Simulation summary

| compound | space group | case | method | remark | result |
|---|---|---|---|---|---|
| CsBe4As3 | P4/mmm | - | B3PW91 | - | calculated band-gap energy 1.57 eV |
| Sr2In2S5 | Ima2 | - | r2SCAN | - | average electron effective mass 0.32 m0 |
| Rh7Sn3 | C2/m | +1.5% uniaxial strain along [010] | r2SCAN | - | maximum first-shell Sn–neighbour separation r_max 3.226 Å; average lateral strain -0.540 % |
| In8NAs4Sb3 | R3m | - | vdW-DF3-opt2 | - | DOS within ~0.4 eV of E_F 0.116 states/eV per atom |
| CrP2 | P-6m2 | - | HSE06 | - | average electron effective mass 0.61 m0 |
| Ba2IrPtO6 | Fm-3m | - | LDA+U | - | DOS within ~0.2 eV of E_F 1.109 states/eV per atom |
| Mn2IrRu2PtAl2 | P-4m2 | on the lattice of Mn2IrCo2PtAl2 | PBEsol | - | stiffness matrix element C13 246.5 GPa; stiffness matrix element C33 407.0 GPa; stiffness matrix element C44 182.7 GPa; maximum site-projected spin moment 3.072 μ_B; Poisson's ratio (Voigt–Reuss–Hill average) 0.309; longitudinal sound speed in the polycrystalline material 6.196 km s⁻¹ |
| YInSe3 | R3m | - | SG4 | - | average electron effective mass 0.16 m0 |
| Ni6IrCo | P4/mmm | - | MACE-MPA-0 (machine-learned potential) | without LO-TO splitting | highest Γ-point phonon frequency 245 cm^-1 |
| LaBiIn2O6 | Pmn21 | +1% biaxial strain in the (010) plane | PBEsol | - | cell length a 8.246 Å; b 5.942 Å; lattice parameter c 5.687 Å; density 8.027 g/cm3; average nearest-neighbour interatomic distance 2.193 Å; shortest O–neighbor distance in the first coordination shell 2.153 Å |
| Ir7Sn | Fm-3m | - | r²SCAN+rVV10 | doubtful: it includes the strain energy of another functional's geometry | formation energy per atom -0.01 eV atom⁻¹ |
| Ta3NbN4 | Imm2 | +1% biaxial strain in the (010) plane, other dimensions held | PBEsol | - | DOS within ~0.2 eV of E_F 0.051 states/eV per atom; total energy per atom referenced to zero strain 5.485 meV per atom; ⟨σ_∥⟩ (tension positive) 8.327 GPa |
| Sr2PI | R-3m | - | r2SCAN | - | V/N 34.8 Å³/atom |
| Y3ScO6 | R-3 | +1.5% uniaxial strain along [0001] | HSE06 | - | average lateral strain -0.476 % |
| KLaSn2O6 | P4/mmm | - | r2SCAN | doubtful | hole effective mass m_h* harmonically averaged over directions 1.958 m0 |
| Sr2CuO2I | R-3m | -2.4% biaxial strain in the (0001) plane, other dimensions held | PBEsol | - | total energy per atom referenced to zero strain 11.81 meV per atom; ⟨σ_∥⟩ (tension positive) -3.322 GPa |